compound, symmetry, case, functional, remark, result
rhombohedral W3MoTe2Se6, #160, temperature: 300, r²SCAN+rVV10, -, lattice thermal conductivity in its best direction at 300 K by the Boltzmann equation in r2SCAN 27.09 W/(m K); mean lattice thermal conductivity with one isotope of each element at 300 K by the Boltzmann equation in r2SCAN 19.27 W/(m K); share of the heat-carrying phonons' scattering that is by four-phonon collisions at 300 K by the Boltzmann equation in r2SCAN 2.0 %; free path beyond which half of the heat is carried at 300 K by the Boltzmann equation in r2SCAN 143.7 nm; lattice thermal conductivity along a at 300 K by the Boltzmann equation in r2SCAN 27.09 W/(m K); lattice thermal conductivity along b at 300 K by the Boltzmann equation in r2SCAN 27.09 W/(m K)
monoclinic NdSe2 (neodymium diselenide), #14, -, "r²SCAN, of the electrons alone, at long wavelengths", -, birefringence 1.168; refractive index 3.566
triclinic (C2H6)(CH4)(HCl)2(PBrF2), #1, gap: G0W0, G0W0@r²SCAN, -, "computed least direct gap by G0W0, before the exciton 8.83 eV"
monoclinic Tl6Ti2O7, #12, -, r²SCAN+rVV10, -, bulk modulus 26 GPa
orthorhombic ordered Cd0.5Zn0.5Sb, #19, -, r²SCAN+rVV10, -, density 6.61 g/cm³; energy above competing phases 21 meV/atom; cohesive energy 2.18 eV/atom
monoclinic CaScB3O7, #4, temperature: 300, Boltzmann equation in r²SCAN, -, "mean lattice thermal conductivity at 300 K by the Boltzmann equation in r2SCAN 11.49 W/(m K); lattice thermal conductivity in r2SCAN at 300 K in the worst direction 10.9 W/(m K); ratio of the best direction's lattice thermal conductivity to the worst's at 300 K by the Boltzmann equation in r2SCAN 1.11; mean width of the phonons, as a share of their frequency, at 300 K by the Boltzmann equation in r2SCAN 1.09 %; share of the lattice thermal conductivity that is tunnelling between modes at 300 K by the Boltzmann equation in r2SCAN 5.07 %"
tetragonal CaCuTeF, #129, -, HSE06, -, computed least direct gap 2.74 eV
cubic SiPF7(111) surface, #198, another cut, r²SCAN+rVV10, -, surface energy 0.1 J/m²
monoclinic AgGaSi2P4(100) surface, #7, -, r²SCAN+rVV10, may be polar, surface energy 1.0 J/m²
tetragonal Cu14ZnSi4, #122, -, r2SCAN, -, shear modulus 63 GPa; Young's modulus 168 GPa
rhombohedral HfTa4C3, #166, -, r2SCAN, -, shear modulus 161 GPa; Young's modulus 403 GPa
tetragonal CaRh2Sb2, #129, -, r2SCAN, -, formation energy -0.7 eV per atom